First-principles data

Within RPBE at r²SCAN's lattice, Al on Ti's site next to N on O's site in anatase TiO2 [I41/amd] (charge +4, C1 symmetry, local vibrational mode: the 2nd highest of 4, an asymmetric O-N-O stretch) (remark: its lab check passed, but had no case like this; the structure may be metastable in r2SCAN) is found to have a ν_harm of 1215 cm^-1.